Relaxed structures from a DFT study of these cases:
- a Ga dangling bond (backed by three N) with added H near the interface of Si3N4 on GaN(1-100)
- a Ga dangling bond (backed by three N) near the interface of Si3N4 on GaN(1-100)

They can include metastable forms and reference structures, such as a clean host or a free molecule. Learned potentials proposed many of the starting structures, and made any amorphous part.

A periodic cell (Ga80H19N150Si50, charge +1), relaxed in r2SCAN:
299
Lattice="12.7344 0 0 0 10.3688 0 -0.7444 -0.0573 24.4299" pbc="T T T"
Ga 4.686 2.422 0.438
Ga 7.782 2.591 0.44
Ga 10.94 2.441 0.512
N 4.556 4.466 0.532
Ga 1.467 2.53 0.65
N 1.424 9.606 0.618
N 1.291 4.574 0.7
N 7.69 4.604 0.704
N 10.842 9.689 0.691
N 10.826 4.457 0.755
Ga 1.274 7.686 0.904
Ga 4.554 7.749 0.927
Ga 10.835 7.726 0.928
N 4.736 9.688 0.857
Ga 7.71 7.713 0.96
N 7.766 9.651 0.978
N 9.336 1.95 1.534
Ga 12.539 10.336 1.502
N 3.098 1.93 1.591
N 12.542 1.922 1.55
N 6.253 1.991 1.577
Ga 2.953 5.135 1.569
Ga 3.033 10.338 1.627
Ga 9.352 0.012 1.725
Ga 6.102 5.125 1.684
Ga 9.275 5.137 1.736
Ga 12.44 5.144 1.687
Ga 6.219 0.056 1.791
N 2.91 7.084 1.751
N 6.102 7.061 1.84
N 9.281 7.074 1.876
N 12.413 7.099 1.853
Ga 12.52 2.549 3.413
Ga 3.038 2.567 3.422
Ga 6.181 2.572 3.446
Ga 9.325 2.563 3.417
N 2.969 4.519 3.443
N 12.526 9.717 3.416
N 6.127 4.51 3.514
N 12.491 4.499 3.52
N 2.981 9.696 3.469
N 9.35 9.712 3.548
N 9.307 4.502 3.552
Ga 2.944 7.734 3.557
Ga 6.128 7.754 3.615
Ga 9.302 7.752 3.637
Ga 12.477 7.763 3.615
N 6.167 9.716 3.588
N 1.405 1.927 4.333
Ga 1.38 10.35 4.348
N 4.591 1.935 4.411
N 7.762 1.938 4.412
N 10.929 1.922 4.357
Ga 1.371 5.149 4.392
Ga 4.537 5.159 4.428
Ga 10.958 10.349 4.391
Ga 4.553 10.352 4.437
Ga 7.713 5.158 4.459
Ga 10.911 5.153 4.452
N 1.353 7.107 4.492
N 4.522 7.11 4.496
N 7.709 7.107 4.53
N 10.9 7.108 4.545
Ga 7.761 10.357 4.467
Ga 1.472 2.485 6.178
Ga 10.849 2.481 6.201
N 1.418 4.466 6.234
N 1.381 9.768 6.223
Ga 4.589 2.58 6.257
Ga 7.733 2.577 6.264
N 4.55 4.53 6.274
N 7.724 4.523 6.295
N 10.88 4.46 6.278
Ga 1.417 7.821 6.273
Ga 4.549 7.754 6.316
Ga 7.709 7.751 6.34
Ga 10.847 7.824 6.316
N 4.548 9.707 6.268
N 7.747 9.703 6.283
N 10.943 9.768 6.258
Ga -0.195 0.004 7.191
Ga 2.975 -0.017 7.189
Ga 6.148 -0.011 7.167
N 3.001 1.93 7.197
N 6.157 1.944 7.213
N 9.316 1.921 7.207
N -0.198 2.022 7.186
Ga -0.207 4.418 7.195
Ga 2.971 5.166 7.211
Ga 6.137 5.165 7.227
Ga 9.306 5.152 7.233
H 12.499 6.36 7.186
N 2.943 7.119 7.221
N 9.31 7.106 7.245
N 12.506 7.369 7.221
Ga 9.326 10.345 7.186
N 6.124 7.116 7.251
Ga 2.993 2.594 9.042
N -0.183 9.747 9.036
N 2.962 9.712 9.014
N 6.151 9.729 8.977
N 9.34 9.681 8.988
Ga 6.164 2.597 9.072
Ga 9.334 2.563 9.061
N -0.209 4.441 9.076
N 2.981 4.541 9.051
N 6.145 4.539 9.063
N 9.296 4.509 9.064
Ga 9.279 7.73 9.085
Ga -0.246 7.8 9.11
Ga 2.955 7.76 9.052
Ga 6.131 7.774 9.082
Ga -0.189 2.462 9.154
Ga 4.572 0.038 9.879
Ga 7.75 -0.014 9.883
N 1.343 7.102 9.944
N 10.896 7.056 9.937
Ga 10.912 10.293 9.933
N 1.444 1.904 10.015
N 7.759 1.949 10.003
N 10.923 1.871 9.994
N 4.557 1.997 10.012
Ga 1.387 5.142 9.972
Ga 10.902 5.103 9.96
Ga 4.58 5.18 10.024
N 4.531 7.13 9.983
N 7.694 7.109 10.04
Ga 1.418 10.325 10.018
Ga 7.704 5.16 10.053
N 7.758 9.687 11.645
N 4.615 9.783 11.646
N 10.946 9.58 11.699
N 10.901 4.405 11.755
N 1.406 4.474 11.786
Ga 10.826 7.641 11.777
Ga 1.297 7.734 11.767
Ga 4.489 7.826 11.789
Ga 1.468 2.53 11.863
Ga 10.967 2.463 11.857
Ga 7.799 2.6 11.873
Ga 4.568 2.678 11.883
N 4.609 4.622 11.884
N 7.66 4.551 11.907
Ga 7.649 7.764 11.905
N 1.432 9.69 11.864
Ga 6.226 0.052 12.554
N -0.304 6.961 12.632
Ga 9.358 10.146 12.635
N 6.173 1.974 12.657
Ga -0.235 4.964 12.719
N 2.858 7.105 12.705
Ga 3.143 -0.031 12.778
N 9.38 1.735 12.799
N -0.096 1.85 12.754
Ga 9.33 4.964 12.799
Ga 2.945 5.173 12.774
N 9.269 6.944 12.771
Ga -0.228 10.245 12.766
N 6.002 7.373 12.936
N 3.037 1.93 12.983
Ga 6.122 5.306 13.053
H 6.164 2.15 13.664
N 3.842 9.172 14.148
H 11.956 9.893 14.147
Si 2.671 7.987 14.234
N 8.959 9.202 14.217
Si -0.296 7.421 14.303
N 9.299 3.885 14.374
N -0.314 4.04 14.351
N 3.166 4.349 14.419
Si 5.454 8.562 14.368
N 6.368 9.98 14.378
Si 9.578 2.194 14.523
Si -0.105 2.38 14.469
Si 9.278 7.547 14.455
N 1.057 8.453 14.61
Si 2.913 2.664 14.658
N 6.023 5 14.993
N 10.884 7.517 14.966
N 11.166 1.777 15.132
Si 7.872 10.048 15.196
N 1.402 2.145 15.397
N 0.295 6.282 15.411
Si 4.48 4.424 15.527
N 8.427 6.328 15.496
H 11.169 0.865 15.574
N 8.577 1.235 15.634
N 2.878 7.146 15.688
N 4.277 2.652 15.804
N 5.573 7.576 15.755
Si 9.182 4.687 15.861
Si -0.358 4.824 15.852
Si 6.766 6.315 16.041
H 10.941 7.3 15.955
Si 1.276 7.439 16.095
H 7.328 3.519 16.447
N 10.78 4.854 16.515
N 7.683 9.048 16.554
Si 4.194 7.114 16.694
H 6.705 8.821 16.705
N 2.229 0.106 16.89
N 8.249 3.566 16.883
N 4.264 5.37 16.986
Si 1.619 1.752 17.144
H 1.593 4.864 17.112
N 0.649 4.506 17.233
Si 8.646 1.89 17.306
Si 4.428 2.236 17.47
N 0.791 8.016 17.566
H 9.905 9.768 17.574
Si 1.038 9.718 17.846
N 6.613 6.257 17.896
N 12.044 9.948 17.935
N 4.787 0.594 18.025
Si 8.533 9.468 17.954
N 2.852 2.517 18.138
Si 10.862 5.346 18.125
N 3.843 8.096 18.08
Si 3.43 9.84 18.098
N 5.625 3.287 18.234
Si 5.374 5.088 18.25
N 7.741 0.669 18.312
N 0.235 2.004 18.268
N 10.101 2.121 18.277
N 10.899 7.041 18.297
Si 12.078 8.213 18.466
Si 11.501 1.049 18.703
Si 0.372 3.705 18.724
H 2.325 6.198 18.861
Si 6.21 0.272 19.03
N 9.331 5.134 18.974
N 8.46 8.08 18.967
N 11.579 4.228 19.242
N 2.086 9.846 19.233
Si 6.858 7.507 19.278
Si 9.964 3.524 19.411
Si 9.536 6.843 19.39
Si 3.417 6.997 19.412
N 6.04 9.002 19.413
N 4.758 5.848 19.705
Si 5.801 2.771 19.903
Si 2.764 2.883 19.86
N 1.572 4.167 19.916
H 7.513 4.354 19.889
N -0.15 8.359 20.076
H 5.319 8.927 20.127
N 11.041 0.45 20.358
N 6.018 1.175 20.508
N 4.318 3.264 20.503
Si 1.481 8.925 20.513
N 6.963 3.842 20.583
N 2.822 7.833 20.813
N 9.455 2.833 20.933
N 2.115 1.809 21
H 12.073 3.356 20.955
N 9.979 6.885 21.008
N 6.883 7.212 21.003
Si 4.778 4.798 21.111
H 10.696 6.182 21.21
Si 11.87 9.5 21.164
H 7.038 6.256 21.286
H 2.766 1.127 21.365
Si 10.621 1.705 21.55
N -0.634 2.529 21.542
Si 1.747 4.976 21.463
N 0.692 9.779 21.802
Si 8.027 3.234 21.874
N 3.347 5.212 21.878
Si 0.957 2.315 22.146
Si 5.888 1.008 22.292
N 1.153 6.387 22.356
Si 9.784 7.824 22.386
Si 6.933 8.261 22.436
H 11.557 3.889 22.475
Si 2.617 7.447 22.501
N 10.981 9.055 22.536
N 8.511 9.029 22.64
N 1.213 3.912 22.664
N 5.576 4.84 22.689
N 5.737 9.583 22.666
N 7.119 2.101 22.903
N 8.444 4.602 22.859
N 11.446 4.835 22.865
N 2.683 9.178 23.112
N 10.141 1.32 23.193
N 4.429 1.254 23.301
Si 0.325 5.19 23.422
Si 4.07 5.288 23.43
Si 9.829 10.019 23.379
Si 1.209 10.074 23.377
Si 6.988 5.331 23.523
Si 4.182 9.919 23.527
N 1.014 1.383 23.56
Si 9.947 5.155 23.578
N 6.89 7.028 23.648
N 9.892 6.818 23.735
N 3.739 6.92 23.682
H 0.01 6.811 24.087
H 6.961 9.851 24.422

A periodic cell (Ga80H19N150Si50, charge +1), relaxed in r2SCAN:
299
Lattice="12.7344 0 0 0 10.3688 0 -0.7444 -0.0573 24.4299" pbc="T T T"
Ga 4.683 2.421 0.438
Ga 7.786 2.59 0.44
Ga 10.936 2.44 0.512
N 4.554 4.464 0.531
Ga 1.462 2.529 0.65
N 1.421 9.605 0.618
N 1.289 4.573 0.699
N 7.69 4.603 0.703
N 10.84 9.687 0.69
N 10.824 4.456 0.753
Ga 1.273 7.686 0.904
Ga 4.55 7.75 0.928
Ga 10.832 7.724 0.927
N 4.733 9.689 0.857
Ga 7.712 7.712 0.96
N 7.769 9.65 0.978
N 9.338 1.949 1.54
N 12.537 1.919 1.547
Ga 12.534 10.334 1.505
N 3.092 1.93 1.594
N 6.254 1.989 1.571
Ga 2.95 5.135 1.566
Ga 3.027 10.338 1.624
Ga 9.355 0.012 1.731
Ga 6.101 5.125 1.679
Ga 9.274 5.135 1.738
Ga 12.437 5.143 1.687
Ga 6.221 0.054 1.786
N 2.909 7.083 1.757
N 6.099 7.06 1.838
N 12.412 7.098 1.847
N 9.279 7.073 1.879
Ga 12.505 2.546 3.41
Ga 3.022 2.566 3.426
Ga 6.194 2.576 3.431
Ga 9.338 2.556 3.434
N 2.967 4.519 3.445
N 12.518 9.716 3.417
N 6.124 4.514 3.512
N 12.489 4.496 3.515
N 2.974 9.696 3.468
N 9.303 4.495 3.551
Ga 2.934 7.736 3.563
Ga 6.134 7.749 3.61
Ga 9.309 7.754 3.643
Ga 12.466 7.76 3.61
N 6.17 9.709 3.584
N 9.354 9.716 3.553
N 1.392 1.926 4.334
Ga 1.369 10.348 4.349
N 4.597 1.923 4.377
N 7.759 1.936 4.412
N 10.935 1.929 4.393
Ga 1.368 5.148 4.388
Ga 4.532 5.163 4.417
Ga 4.554 10.348 4.412
Ga 10.959 10.349 4.419
Ga 10.905 5.145 4.457
Ga 7.716 5.156 4.459
N 1.349 7.106 4.492
N 4.52 7.116 4.506
N 7.71 7.105 4.53
N 10.898 7.099 4.535
Ga 7.763 10.355 4.467
Ga 1.302 2.485 6.179
Ga 4.655 2.499 6.209
N 1.341 4.466 6.231
N 4.589 4.477 6.248
N 1.366 9.764 6.223
Ga 7.765 2.575 6.264
Ga 10.917 2.562 6.252
N 7.72 4.521 6.294
N 10.911 4.511 6.298
Ga 7.728 7.75 6.34
Ga 10.895 7.74 6.343
Ga 1.306 7.816 6.275
Ga 4.589 7.823 6.292
N 7.756 9.702 6.283
N 10.947 9.696 6.262
N 4.548 9.77 6.267
Ga 2.947 0.018 7.179
Ga 6.172 -0.01 7.175
N 6.184 1.937 7.223
N 9.345 1.925 7.198
N 12.509 1.915 7.199
N 2.973 2.036 7.183
Ga 2.964 4.453 7.192
Ga 9.311 5.146 7.23
Ga 12.51 5.145 7.201
Ga 6.144 5.171 7.229
N 6.118 7.124 7.244
N 12.513 7.101 7.219
N 2.944 7.385 7.237
Ga -0.22 10.337 7.2
Ga 9.353 10.34 7.176
H 2.941 6.378 7.286
N 9.304 7.096 7.252
N -0.208 4.497 9.03
N -0.185 9.683 9.029
N 6.155 9.726 8.979
N 9.344 9.684 8.985
N 2.957 9.789 9.025
Ga -0.205 2.547 9.058
Ga 2.981 2.514 9.132
Ga 6.175 2.604 9.078
Ga 9.345 2.556 9.056
N 2.982 4.495 9.08
N 6.141 4.546 9.06
N 9.292 4.503 9.065
Ga -0.248 7.73 9.05
Ga 9.284 7.731 9.083
Ga 2.95 7.849 9.123
Ga 6.135 7.775 9.083
Ga 4.591 0.042 9.893
Ga 7.761 -0.013 9.883
N 10.891 7.05 9.939
N 1.357 7.106 9.947
Ga 10.929 10.293 9.92
N 1.391 1.91 10.016
N 7.762 1.95 10.004
N 10.946 1.879 9.973
N 4.581 1.993 10.036
Ga 1.369 5.145 9.969
Ga 10.906 5.099 9.957
Ga 4.584 5.188 10.023
N 4.525 7.141 9.983
N 7.692 7.11 10.04
Ga 1.371 10.333 10.02
Ga 7.713 5.16 10.052
N 7.757 9.689 11.645
N 10.946 9.587 11.694
N 4.616 9.78 11.652
Ga 10.973 2.459 11.837
N 10.901 4.401 11.753
N 1.405 4.478 11.784
Ga 10.828 7.646 11.767
Ga 1.288 7.736 11.768
Ga 4.492 7.824 11.802
Ga 1.45 2.534 11.864
Ga 7.804 2.601 11.874
Ga 4.573 2.686 11.906
N 4.607 4.63 11.882
N 7.659 4.552 11.906
Ga 7.652 7.766 11.905
N 1.427 9.692 11.864
Ga 6.229 0.054 12.558
N -0.307 6.962 12.633
Ga 9.36 10.148 12.632
N 6.18 1.977 12.667
Ga -0.24 4.965 12.717
N 2.854 7.108 12.706
Ga 3.137 -0.029 12.777
N 9.384 1.736 12.794
N -0.101 1.849 12.76
Ga 9.333 4.964 12.795
Ga 2.94 5.177 12.774
N 9.27 6.945 12.769
Ga -0.235 10.245 12.769
N 6.005 7.373 12.94
N 3.033 1.933 12.98
Ga 6.126 5.309 13.055
H 6.179 2.148 13.675
N 3.841 9.174 14.148
H 11.948 9.89 14.15
Si 2.669 7.989 14.236
N 8.958 9.203 14.213
Si -0.299 7.423 14.303
N 9.297 3.886 14.372
N -0.313 4.042 14.35
N 3.167 4.35 14.416
Si 5.453 8.566 14.372
N 6.367 9.981 14.381
Si 9.579 2.195 14.519
Si -0.108 2.382 14.47
Si 9.277 7.547 14.452
N 1.055 8.455 14.611
Si 2.91 2.665 14.658
N 6.022 5.001 14.993
N 10.882 7.518 14.967
N 11.164 1.78 15.135
Si 7.874 10.048 15.195
N 1.4 2.146 15.397
N 0.293 6.284 15.411
Si 4.478 4.424 15.526
N 8.425 6.328 15.494
H 11.167 0.869 15.58
N 8.577 1.236 15.631
N 2.876 7.148 15.689
N 4.275 2.653 15.803
N 5.571 7.577 15.757
Si 9.18 4.688 15.859
Si -0.359 4.825 15.852
Si 6.766 6.316 16.041
H 10.938 7.299 15.956
Si 1.274 7.44 16.095
H 7.326 3.519 16.445
N 10.778 4.854 16.513
N 7.686 9.047 16.552
Si 4.192 7.114 16.695
H 6.707 8.823 16.704
N 2.228 0.106 16.89
N 8.248 3.567 16.881
N 4.262 5.37 16.986
Si 1.617 1.752 17.144
H 1.591 4.865 17.113
N 0.647 4.507 17.233
Si 8.645 1.89 17.303
Si 4.426 2.236 17.469
N 0.79 8.017 17.567
H 9.905 9.769 17.575
Si 1.036 9.718 17.846
N 6.612 6.257 17.897
N 12.042 9.949 17.935
N 4.785 0.594 18.024
Si 8.533 9.469 17.953
N 2.85 2.517 18.138
Si 10.86 5.345 18.124
N 3.841 8.096 18.08
Si 3.429 9.84 18.098
N 5.623 3.287 18.233
Si 5.372 5.088 18.25
N 7.739 0.669 18.31
N 0.233 2.004 18.268
N 10.099 2.121 18.276
N 10.897 7.04 18.297
Si 12.076 8.213 18.466
Si 11.498 1.049 18.703
Si 0.37 3.705 18.724
H 2.323 6.199 18.861
Si 6.208 0.272 19.029
N 9.329 5.134 18.973
N 8.459 8.08 18.968
N 11.576 4.228 19.242
N 2.084 9.846 19.233
Si 6.857 7.508 19.278
Si 9.962 3.524 19.41
Si 9.534 6.842 19.389
Si 3.415 6.997 19.412
N 6.038 9.002 19.412
N 4.756 5.848 19.705
Si 5.798 2.771 19.903
Si 2.762 2.883 19.859
N 1.57 4.167 19.915
H 7.511 4.355 19.889
N -0.152 8.359 20.075
H 5.317 8.927 20.125
N 11.039 0.45 20.357
N 6.016 1.174 20.508
N 4.316 3.264 20.503
Si 1.479 8.925 20.513
N 6.961 3.842 20.583
N 2.82 7.833 20.813
N 9.453 2.832 20.932
N 2.112 1.808 20.999
H 12.07 3.353 20.955
N 9.978 6.884 21.008
N 6.88 7.212 21.003
Si 4.776 4.798 21.111
H 10.695 6.182 21.21
Si 11.867 9.5 21.163
H 7.039 6.256 21.285
H 2.761 1.124 21.361
Si 10.618 1.705 21.549
N -0.637 2.528 21.544
Si 1.744 4.976 21.461
N 0.69 9.779 21.802
Si 8.025 3.233 21.873
N 3.345 5.213 21.877
Si 0.955 2.315 22.146
Si 5.886 1.008 22.292
N 1.15 6.386 22.354
Si 9.781 7.824 22.385
Si 6.931 8.26 22.436
H 11.555 3.888 22.475
Si 2.614 7.446 22.501
N 10.978 9.055 22.535
N 8.508 9.028 22.64
N 1.212 3.912 22.662
N 5.574 4.84 22.689
N 5.734 9.582 22.666
N 7.118 2.1 22.903
N 8.442 4.602 22.857
N 11.444 4.834 22.864
N 2.68 9.177 23.112
N 10.137 1.319 23.192
N 4.426 1.253 23.301
Si 0.323 5.19 23.421
Si 4.067 5.287 23.429
Si 9.827 10.018 23.379
Si 1.207 10.074 23.377
Si 6.986 5.33 23.523
Si 4.179 9.919 23.526
N 1.014 1.383 23.56
Si 9.945 5.154 23.577
N 6.887 7.027 23.648
N 9.889 6.817 23.733
N 3.733 6.918 23.684
H 0.016 6.811 24.085
H 6.968 9.85 24.422

A periodic cell (Ga80H19N150Si50, net moment 1 μB), relaxed in r2SCAN:
299
Lattice="12.7344 0 0 0 10.3688 0 -0.7444 -0.0573 24.4299" pbc="T T T"
Ga 4.682 2.422 0.437
Ga 7.786 2.59 0.441
Ga 10.936 2.441 0.514
N 4.553 4.466 0.523
N 1.419 9.604 0.608
Ga 1.461 2.529 0.653
N 10.822 4.458 0.748
N 1.286 4.574 0.694
N 7.689 4.605 0.697
N 10.837 9.688 0.684
N 4.735 9.689 0.85
Ga 1.27 7.686 0.907
Ga 4.55 7.75 0.928
Ga 10.829 7.726 0.929
Ga 7.711 7.714 0.96
N 7.769 9.651 0.974
N 9.337 1.949 1.534
N 12.536 1.919 1.542
Ga 12.533 10.333 1.507
N 3.093 1.93 1.588
N 6.254 1.989 1.564
Ga 2.948 5.133 1.567
Ga 3.027 10.338 1.626
Ga 9.354 0.013 1.732
Ga 6.1 5.125 1.68
Ga 9.273 5.135 1.739
Ga 12.435 5.142 1.689
Ga 6.221 0.054 1.787
N 2.908 7.083 1.75
N 6.099 7.06 1.833
N 12.41 7.099 1.844
N 9.277 7.074 1.876
Ga 12.506 2.543 3.413
Ga 3.021 2.563 3.426
Ga 6.192 2.574 3.432
Ga 9.337 2.554 3.435
N 2.967 4.516 3.439
N 12.517 9.713 3.411
N 6.125 4.511 3.507
N 9.302 4.492 3.547
N 12.487 4.494 3.51
N 2.975 9.692 3.463
N 9.354 9.713 3.549
Ga 2.933 7.733 3.563
Ga 6.133 7.746 3.611
Ga 9.308 7.752 3.644
Ga 12.466 7.758 3.611
N 6.171 9.706 3.58
N 1.392 1.922 4.33
Ga 1.369 10.346 4.348
N 4.597 1.92 4.373
N 7.759 1.933 4.408
N 10.934 1.926 4.39
Ga 1.367 5.143 4.39
Ga 4.532 5.158 4.418
Ga 4.553 10.346 4.413
Ga 10.959 10.347 4.42
Ga 10.905 5.141 4.459
Ga 7.715 5.152 4.46
N 1.348 7.102 4.487
N 4.52 7.111 4.501
N 7.71 7.101 4.528
N 10.897 7.095 4.533
Ga 7.763 10.353 4.468
Ga 1.307 2.481 6.182
Ga 4.651 2.495 6.212
N 1.338 4.459 6.228
N 4.593 4.471 6.246
N 1.365 9.761 6.221
Ga 7.764 2.571 6.265
Ga 10.919 2.559 6.254
N 7.721 4.517 6.294
N 10.909 4.507 6.298
Ga 7.727 7.746 6.34
Ga 10.895 7.737 6.343
Ga 1.304 7.815 6.272
Ga 4.59 7.82 6.29
N 7.756 9.698 6.283
N 10.946 9.692 6.261
N 4.551 9.765 6.265
Ga 2.948 0.013 7.179
Ga 6.172 -0.013 7.176
N 6.185 1.932 7.223
N 9.345 1.922 7.199
N 12.509 1.91 7.2
N 2.973 2.025 7.185
Ga 2.964 4.476 7.195
Ga 9.311 5.142 7.23
Ga 12.511 5.14 7.2
Ga 6.143 5.165 7.228
N 6.119 7.119 7.244
N 12.512 7.096 7.219
N 2.943 7.392 7.234
Ga -0.22 10.334 7.2
Ga 9.353 10.337 7.176
H 2.934 6.381 7.27
N 9.304 7.093 7.253
N -0.209 4.493 9.034
Ga -0.247 7.726 9.049
N -0.185 9.678 9.032
N 6.156 9.721 8.982
N 9.344 9.681 8.988
N 2.958 9.783 9.029
Ga -0.203 2.542 9.057
Ga 2.982 2.51 9.129
Ga 6.174 2.6 9.076
Ga 9.345 2.553 9.056
N 2.984 4.489 9.091
N 6.142 4.542 9.064
N 9.292 4.5 9.069
Ga 9.284 7.728 9.083
Ga 2.95 7.843 9.121
Ga 6.135 7.77 9.081
Ga 4.59 0.039 9.891
Ga 7.761 -0.015 9.882
N 10.89 7.047 9.943
N 1.357 7.101 9.95
Ga 10.93 10.291 9.918
N 1.391 1.905 10.021
N 7.763 1.947 10.008
N 10.946 1.876 9.978
N 4.582 1.989 10.04
Ga 1.37 5.14 9.968
Ga 10.906 5.096 9.956
Ga 4.583 5.183 10.024
N 4.526 7.137 9.987
N 7.692 7.107 10.045
Ga 1.372 10.329 10.019
Ga 7.713 5.157 10.052
N 7.757 9.688 11.648
N 10.946 9.587 11.698
N 4.616 9.778 11.656
Ga 10.973 2.458 11.835
N 10.901 4.4 11.758
N 1.404 4.478 11.791
Ga 10.828 7.646 11.766
Ga 1.288 7.736 11.766
Ga 4.492 7.822 11.8
Ga 1.453 2.533 11.862
Ga 7.803 2.6 11.871
Ga 4.572 2.685 11.903
N 4.61 4.631 11.89
N 7.658 4.552 11.912
Ga 7.651 7.764 11.904
N 1.428 9.691 11.87
Ga 6.228 0.056 12.557
N -0.308 6.964 12.64
Ga 9.359 10.148 12.63
N 6.18 1.977 12.67
Ga -0.24 4.965 12.716
N 2.853 7.109 12.711
Ga 3.137 -0.029 12.778
N 9.385 1.735 12.8
N -0.1 1.85 12.765
Ga 9.333 4.963 12.794
Ga 2.941 5.176 12.773
N 9.27 6.945 12.775
Ga -0.235 10.246 12.767
N 6.004 7.377 12.947
N 3.034 1.933 12.991
Ga 6.126 5.308 13.055
H 6.179 2.151 13.678
Si 2.669 7.991 14.236
N 3.841 9.176 14.156
N 8.962 9.206 14.218
H 11.954 9.892 14.152
Si -0.3 7.425 14.306
N 9.297 3.887 14.376
N -0.313 4.043 14.354
N 3.164 4.353 14.422
Si 5.454 8.566 14.371
N 6.368 9.982 14.384
Si 9.58 2.196 14.519
Si -0.108 2.383 14.471
Si 9.279 7.549 14.453
N 1.055 8.456 14.619
Si 2.91 2.666 14.658
N 6.023 5.002 15.001
N 10.882 7.521 14.974
N 11.165 1.783 15.141
Si 7.875 10.05 15.195
N 1.399 2.15 15.403
N 0.29 6.286 15.418
Si 4.477 4.427 15.528
N 8.426 6.33 15.501
H 11.168 0.866 15.574
N 8.578 1.238 15.634
N 2.876 7.148 15.691
N 4.275 2.655 15.806
N 5.574 7.579 15.761
Si 9.18 4.689 15.86
Si -0.359 4.826 15.852
Si 6.765 6.315 16.042
H 10.937 7.299 15.962
Si 1.275 7.441 16.096
H 7.326 3.523 16.453
N 10.779 4.855 16.516
N 7.686 9.051 16.555
Si 4.192 7.117 16.695
H 6.709 8.818 16.702
N 2.229 0.109 16.891
N 8.248 3.569 16.886
N 4.261 5.373 16.99
Si 1.617 1.755 17.144
H 1.59 4.866 17.113
N 0.647 4.508 17.235
Si 8.647 1.892 17.303
Si 4.426 2.239 17.469
N 0.794 8.018 17.569
H 9.906 9.772 17.577
Si 1.039 9.72 17.846
N 6.613 6.258 17.901
N 12.045 9.951 17.933
N 4.786 0.596 18.022
Si 8.534 9.472 17.954
N 2.851 2.518 18.14
Si 10.862 5.348 18.123
N 3.842 8.099 18.081
Si 3.43 9.843 18.098
N 5.623 3.289 18.233
N 7.742 0.672 18.312
N 0.235 2.005 18.27
N 10.102 2.123 18.275
Si 5.371 5.091 18.251
N 10.9 7.043 18.296
Si 12.079 8.215 18.465
Si 11.5 1.05 18.703
Si 0.371 3.707 18.725
H 2.322 6.202 18.859
Si 6.21 0.275 19.027
N 9.332 5.137 18.973
N 8.461 8.082 18.967
N 11.578 4.231 19.242
N 2.086 9.85 19.233
Si 6.86 7.509 19.276
Si 9.964 3.526 19.41
Si 9.536 6.844 19.389
Si 3.414 6.999 19.411
N 6.041 9.005 19.409
N 4.752 5.849 19.705
Si 5.8 2.773 19.902
Si 2.762 2.886 19.861
N 1.572 4.171 19.913
H 7.514 4.355 19.884
N -0.15 8.361 20.074
H 5.324 8.93 20.127
N 11.038 0.449 20.353
N 6.015 1.176 20.504
N 4.318 3.265 20.501
Si 1.48 8.93 20.514
N 6.964 3.842 20.578
N 2.82 7.835 20.811
N 9.453 2.834 20.928
N 2.116 1.814 21.004
H 12.066 3.362 20.959
N 9.979 6.886 21.006
N 6.88 7.213 20.999
Si 4.772 4.799 21.111
H 10.691 6.179 21.213
Si 11.867 9.5 21.163
H 7.027 6.256 21.283
H 2.778 1.151 21.385
Si 10.618 1.704 21.546
N -0.636 2.527 21.533
Si 1.741 4.981 21.462
N 0.688 9.783 21.799
Si 8.026 3.235 21.872
N 3.342 5.208 21.877
Si 0.952 2.32 22.146
Si 5.886 1.009 22.289
N 1.151 6.393 22.352
Si 9.78 7.825 22.384
Si 6.932 8.262 22.435
H 11.551 3.894 22.475
Si 2.613 7.453 22.501
N 10.977 9.054 22.532
N 8.509 9.03 22.632
N 1.201 3.918 22.658
N 5.574 4.846 22.683
N 5.735 9.583 22.659
N 7.118 2.102 22.896
N 8.441 4.606 22.851
N 11.441 4.842 22.855
N 2.68 9.183 23.104
N 10.136 1.318 23.184
N 4.425 1.254 23.291
Si 0.318 5.198 23.423
Si 4.067 5.29 23.428
Si 9.827 10.019 23.378
Si 1.206 10.078 23.376
Si 6.986 5.332 23.521
Si 4.18 9.92 23.523
N 1.011 1.386 23.557
Si 9.943 5.157 23.577
N 6.888 7.03 23.645
N 9.886 6.819 23.731
N 3.737 6.923 23.677
H 0.006 6.801 24.088
H 6.97 9.854 24.418
